DFT results

Ca$_2$Rh$_3$Ga$_5$(1 2 1) slab (space group Ibam, #72) | r2SCAN meta-GGA | surface energy 1.20 J/m²